First-principles data

* tetragonal NaNi2BeAs [P4/nmm, #129], anion: As: r2SCAN+rVV10 energy of hydrolysis to AsH3 -1.90 eV per H₂O